* H-Si(110) surface with each top Si atom singly terminated, etch step (*Si)(*SiH)2Si• + CHF3(g) → (*Si)(*SiH)2SiF + CHF2(g) (the dangling bond taking F from CHF3), simulation box with 1.25 nm² in-plane area: HSE06-D3(BJ)//r2SCAN+rVV10 (remark: not checked against measurements) adsorption energy before reaction (negative if bound) -0.17 eV, reaction energy (from the separated reactants to the separated products) -0.21 eV, reaction energy (from the separated reactants to the adsorbed products, before desorption) -0.33 eV, desorption energy of the gaseous product 0.12 eV
* elementary step *SiHBr3 → *SiHBr2 + *Br on tetragonal-phase MoSi2(110) with mixed Mo/Si termination: r2SCAN+rVV10//rev-vdW-DF2 (remark: not checked against measurements) reaction energy (each species adsorbed separately) -0.39 eV
* α-cristobalite SiO2(101) with 2.4 OSiMe3 and 2.4 OH per nm², C atom (in a molecule with no bond to the surface; bonded to H, 2 C and Hf; one of 8 alike) of intact adsorbed Hf(MeCp)2Me(OMe), coverage 0.61 per nm²: r2SCAN ΔSCF on r2SCAN+rVV10 geometries (remark: not checked against measurements; one of several forms of this termination) core-level C 1s binding-energy shift (relative to C bonded to H, 2 C and Hf in gaseous Hf(MeCp)2Me(OMe), a mean over 8 such atoms) -0.81 eV, initial-state part of the C 1s shift (relative to C bonded to H, 2 C and Hf in gaseous Hf(MeCp)2Me(OMe), a mean over 8 such atoms) -0.25 eV, final-state (screening) part of the C 1s shift (relative to C bonded to H, 2 C and Hf in gaseous Hf(MeCp)2Me(OMe), a mean over 8 such atoms) -0.56 eV
* the reaction cyclo[CCCHCHCH]* → CHCHCHCC* on Al-terminated Ni2Al3(10-11): rev-vdW-DF2 C-C distance in the transition state (breaking bond) 2.36 Å, magnitude of the transition state's imaginary frequency (rigid slab) 347 cm-1, net Bader charge on the adsorbate in the transition state -2.76 e, zero-point correction to the forward barrier -0.11 eV
* amorphous In-Zn oxide (In:Zn = 5:1), O atom (bonded to 3 In; 3.97 Å from the defect) at interstitial H (charge +1; as a hydroxyl; nearest metals Zn at 2.4 Å, In at 2.6 Å, In at 2.7 Å, In at 3.0 Å and In at 3.1 Å): LAK on r2SCAN geometries (remark: such values missed their lab check; a learned potential made the glass) quadrupole coupling C_Q of ¹⁷O -4.82 MHz
* bare tetragonal SrTiO3(001), SrO-ended, ordered monolayer of the carboxylic acid C9H18O2 (R-COOH → RCOO* + H*, R = octyl, H* on a surface anion), molecular coverage 4.95 nm⁻², 3 per periodic cell: BEEF-vdW on rev-vdW-DF2 geometries (remark: not checked against measurements) reaction energy per molecule (from the uncoated surface and the gas, negative if favourable) -2.24 eV
* neutral aqueous hydrolysis of SiH2(GeH3)–GeH3 (a cluster mimicking SiGe) at the Si–Ge bond, without additional explicit water molecules, etchant 1 mol L⁻¹, direct path (no adduct): PBE0-D3(BJ)/SMD//B3LYP-D4 (remark: this method missed its lab check; ωB97M-V's barriers for Ge and SiGe are far above those from measured etch rates) Gibbs energy barrier at 25 °C (largest rise from the reactants or any minimum reached first) 163.7 kJ/mol, log10 of the Eyring rate per bond in s⁻¹ (25 °C, in pure water) -15.9
* SiH4* → SiH3* + H* over Si-terminated CoSi2(111) in the presence of 1.3 iPr-amd per nm², 1.49 nm² cell, iPr-amd: N,N'-diisopropylacetamidinate: rev-vdW-DF2 (remark: not checked against measurements) reaction energy (each species adsorbed separately) -0.83 eV
* gaseous Nb(SiH3)F4, name: tetrafluoro(silyl)niobium: G0W0@ωB97X-D3(BJ)//ωB97X-D3(BJ) (remark: not checked against measurements) binding energy of occupied level 1 (counted from the highest, with levels of like energy grouped) 10.4 eV, binding energy of occupied level 2 (counted from the highest, with levels of like energy grouped) 13.0 eV, binding energy of occupied level 3 (counted from the highest, with levels of like energy grouped) 13.1 eV, binding energy of occupied level 4 (counted from the highest, with levels of like energy grouped) 15.0 eV, binding energy of occupied level 5 (counted from the highest, with levels of like energy grouped) 15.3 eV, binding energy of occupied level 6 (counted from the highest, with levels of like energy grouped) 15.8 eV
* amorphous In-Ga-Zn oxide (In:Ga:Zn = 1:2:1), Zn atom (bonded to 4 O; 3.50 Å from the defect) at interstitial H (charge -1; as a hydroxyl; nearest metals Ga at 2.5 Å, In at 2.7 Å, In at 3.0 Å, Ga at 3.1 Å and Zn at 3.1 Å): LAK on r2SCAN geometries (remark: such values missed their lab check; a learned potential made the glass; it may ionize in a larger cell; metals trap two of the electrons, and in HSE06 such forms are almost never as stable as charge +1) quadrupole coupling C_Q of ⁶⁷Zn 31.3 MHz
* solid Ti(C9H19O4Si2)2(OSiMe3)2 (C9H19O4Si2 has SMILES C[Si](C)(C)OC(=O)C=C([O-])O[Si](C)(C)C), molecular crystal, space group C2/c, 2 formula units per primitive cell, hypothetical packing copied from the Zr analogue: rev-vdW-DF2 density 1.110 g/cm³, lattice constant along the unique axis 11.712 Å
* HfZrO4 [Pc], C on O's site next to Y on Hf's site, polar orthorhombic phase, Hf and Zr in alternate (001) planes, charge 0, spin 1/2, on the O site with 2 Hf and 2 Zr at a mean 2.19 Å, about C1 symmetry, nucleus: O with 2 Zr at 2.10 to 2.17 Å, 1 Hf at 2.18 Å and 1 Y at 2.23 Å, 2.89 Å from the atom with the most spin: PBEsol on HSE06 geometries (remark: this charge is never the stable one) isotropic ¹⁷O hyperfine coupling a -5.25 MHz, axial ¹⁷O hyperfine coupling b (A∥ = a + 2b) -2.27 MHz, quadrupole coupling eQVzz/h of ¹⁷O -1.36 MHz, net spin on the atom (in its Voronoi cell) 0.017 electrons
* gas-phase ion-pair formation e⁻ + PdF(acac) → Pd(acac)⁺ + F⁻ + e⁻, acac: acetylacetonato: ωB97M-V//ωB97X-D3(BJ) (remark: not checked against measurements) thermochemical threshold energy at 0 K 7.75 eV
* aluminum nitride, B atom occupying an Al lattice site paired with a Mg atom occupying an Al lattice site (B(Al)–Mg(Al)), q = -1, point group C1: PBEsol at r2SCAN's lattice bond length B-N (the shortest at the defect) 1.587 Å
* m-HfO2 (011) slab in vacuum (P21/c, 8 cation layers), surface substitution 3 O → 2 N, coverage 1 per 37 Å² on each side: one-shot HSE06 on r2SCAN+rVV10 orbitals and geometries (remark: not checked against measurements; the k-mesh can miss a band edge) electron affinity (mean of both faces) 1.32 eV
* Pca2₁ ZrO2 with Sr on 6.25% and Nb on 12.5% of the cation sites, fully relaxed, single Zr26Nb4Sr2O64 SQS: r2SCAN+rVV10 effective coordination number of O 3.2, mean bond length of O 2.129 Å
* anatase TiO2(001) without adsorbates, etch step *TiCl3 + HCl(g) → *TiCl3-Cl + H (on 1 Cl) (HCl splitting its H-Cl bond; once the site has reacted with 3 HCl), periodic surface cell, 1.28 nm² in area: ωB97M-V//r2SCAN+rVV10 (remark: not checked against measurements; a barrierless path may exist; a higher saddle may lie on the way; other bonds change too; the product isn't quite the equation's; the saddle covers only a later part of the step; the saddle covers only part of the step; the surface is metastable, as it has a lower form) reverse barrier 0.42 eV
* RuF5* → RuF4* + F* on Ru(0001) with 11.8 × 10¹⁴ F atoms/cm² present beforehand, slab area 1.02 × 10⁻¹⁴ cm² per cell: r2SCAN+rVV10//rev-vdW-DF2 (remark: the same calculation in rev-vdW-DF2 missed its lab check on clean surfaces' barriers; an adsorbed state may be short-lived; the barrier may be too high, as the path starts above the reactants' lowest state) activation barrier from the adsorbed reactant 0.80 eV
* MgO [Fm-3m], Sc on Mg's site next to a vacancy of O, charge +1, atom: Sc with 5 O at 2.10 Å, part of the defect: HSE06 ΔSCF on r2SCAN geometries (remark: such values missed their lab check, which had only other elements) core-level Sc 2p binding-energy shift (relative to Sc on Mg's site at charge +1) -0.96 eV
* the gas-phase reaction [Cd(OEt)2]2 → 2 Cd(OEt)2: ωB97M-V//PBE0-D3(BJ) (remark: not checked against measurements) Gibbs energy of reaction at 700 K and 1 bar 31 kJ/mol
* α-alumina [No. 167], Ag at an interstitial site (Ag(i)), spin magnetic moments of 2 and 1 μB in charge states +3 and +2, respectively: DFT (r2SCAN) (remark: the same atoms are lower as another defect; such values missed their lab check) relaxation energy (charge +3, from the geometry of charge +2) 1.01 eV, Huang Rhys factor (charge +3, from the geometry of charge +2) 14, effective phonon energy (charge +3, along the +3/+2 configuration coordinate) 59 meV, relaxation energy (charge +2, from the geometry of charge +3) 1.14 eV, Huang Rhys factor (charge +2, from the geometry of charge +3) 16, effective phonon energy (charge +2, along the +3/+2 configuration coordinate) 62 meV
* amorphous SiO2/monolayer MoS2 stack, S vacancy (charge -1; spin moment 1 μB; 1.5 Å into the monolayer MoS2 from the interface; nearest its centre are S at 0.7 Å, Mo at 2.2 Å and Mo at 2.4 Å) in a stack: PBEsol on HSE06+D3(BJ) geometries (remark: atoms' shifts narrowly missed their lab check; one small model of the interface; includes a wider rearrangement of the stack; atoms move off their sites) initial-state S 2p binding-energy shift caused by the defect (one atom 0.7 Å from the defect's centre) -0.48 eV, initial-state Mo 3d binding-energy shift caused by the defect (one atom 2.2 Å from the defect's centre) -0.60 eV, initial-state Mo 3d binding-energy shift caused by the defect (one atom 2.4 Å from the defect's centre) -0.63 eV, initial-state S 2p binding-energy shift caused by the defect (one atom 2.5 Å from the defect's centre) -0.31 eV, initial-state S 2p binding-energy shift caused by the defect (one atom 2.7 Å from the defect's centre) -0.32 eV, initial-state Mo 3d binding-energy shift caused by the defect (one atom 3.0 Å from the defect's centre) -0.37 eV
* zinc blende GaN with Be on 8.33% of the cation sites and Zr on 8.33% of the cation sites, stress-free, one quasi-random Ga40Be4Zr4N48 cell: HSE06 on r2SCAN+rVV10 geometries (remark: this method missed its lab check) calculated band gap (counting any defect levels) 3.21 eV
* non-crystalline In-Ga oxide of metal composition In:Ga = 1:2, Ga atom (bonded to 5 O; 3.94 Å from the defect) at an O vacancy holding one H (charge +1; as H on metal; the missing O was bonded to 1 In and 2 Ga; nearest metals Ga at 1.9 Å, In at 2.2 Å, Ga at 2.3 Å, Ga at 3.1 Å and Ga at 3.7 Å): DFT (r2SCAN) (remark: not checked against measurements; a learned potential made the glass; without the cell's charged background, about 0.2 eV higher per unit of positive charge; with the core hole its sign may differ) initial-state Ga 1s binding-energy shift (relative to its element's mean in the defect-free film) 0.17 eV, initial-state Ga 1s binding-energy shift (relative to the same atom without the defect) 0.05 eV
* scandium trialuminide [No. 221], Be diffusing by the vacancy mechanism, at an Al lattice site with a paired Al vacancy, rich limits bounded by the pure elements or by spontaneously forming vacancies, no competing compounds included: RPBE on r2SCAN geometries (remark: the same calculation in r2SCAN missed its lab check; diffusion in real samples may be far faster) activation energy of diffusion with equilibrium vacancies (Al-rich) 2.36 eV, activation energy of diffusion with equilibrium vacancies (Sc-rich) 1.78 eV
* gallium nitride, Re atom occupying a Ga lattice site (Re(Ga)), charge +2, spin 1, about C3v symmetry, nucleus: N with 1 Re at 1.92 Å and 3 Ga at 2.02 to 2.04 Å, 1.92 Å from the atom with the most spin, mean of 3 alike: r2SCAN on HSE06 geometries (remark: in a test radical the isotropic part was over 25% off the all-electron value) isotropic ¹⁴N hyperfine coupling a 1.05 MHz, axial ¹⁴N hyperfine coupling b (A∥ = a + 2b) -1.25 MHz
* 10-cation-layer free-standing (001) slab of α-PbO2-structured GeO2 (Pbcn), indexed with a = 4.3 Å, b = 5.3 Å, c = 4.8 Å, no adsorbates: r2SCAN+rVV10 (remark: not checked against measurements; the k-mesh can miss a band edge) electron affinity (from the bulk band edge, mean of both faces) 6.31 eV
* tetragonal polymorph of HfO2 (P42/nmc) with 6.25% of its cation sites taken by Y and 3.12% by W, fully relaxed, single Hf29Y2WO64 SQS: r2SCAN+rVV10 (remark: not checked against measurements; the tetragonal cell is distorted, and is tetragonal only on average) Hill bulk modulus 165 GPa, Hill shear modulus 54 GPa
* amorphous In-Ga oxide (In:Ga = 2:1), mean spectrum of 8 random O atoms, defect-free, quenched sample 5, 1 eV broadening, energy scale calibrated to ZnO's measured peak: LAK with a full core hole on r2SCAN geometries (remark: such values missed their lab check; a learned potential made the glass) onset of the O K-edge absorption (where the cross-section reaches 0.25 Mb) 531.96 eV, centroid of the O K-edge absorption (over 528 to 548 eV) 538.52 eV, peak energy of the O K-edge absorption (1st of 2 peaks) 534.0 eV, peak energy of the O K-edge absorption (2nd of 2 peaks) 538.5 eV
* gallium arsenide [No. 216], Ga-site Zn at a perfect 60° dislocation with Ga core, Burgers vector 1/2⟨110⟩, line along ⟨110⟩, glide plane (111), core structure: glide set, with a 5/7 ring and a single period, one defect per 16.0 Å of line: DFT (r2SCAN) distance from Zn to its nearest atom (at the core, charge -1) 2.45 Å, Löwdin charge of Zn (at the core, charge -1) 1.22 e, distance of its best site from the core's centre (charge -1) 3.1 Å, excess Voronoi volume of its best site in the clean core (charge -1) 8.7 %
* N_O with added H near the a-SiO2/a-InGaZnO4 interface, 1.3 angstroms inside the InGaZnO4 (amorphous) from interface 1: DFT (r2SCAN) (remark: one site in one model; a metastable level in HSE06; the glass itself may hold the carrier; the passivant doesn't stay bonded at the defect; includes a wider rearrangement of the stack; an unsure charge correction; its depth differs with its charge; the same calculation in HSE06 missed its lab check) transition level above valence band of amorphous InGaZnO4 (+3/+2) 0.14 eV
* hafnium disilicide [No. 63], C49-type, c < a < b, uniaxial tensile stress along [100], other stress components zero: DFT (r2SCAN) (remark: past the first instability in r2SCAN) volume change (at 12.5% tensile strain) 5.5 %, volume change (at 15% tensile strain) 6.6 %, volume change (at 17.5% tensile strain) 7.4 %, volume change (at 20% tensile strain) 8.0 %, volume change (at 22.5% tensile strain) 8.2 %, volume change (at 23.8% tensile strain) 8.0 %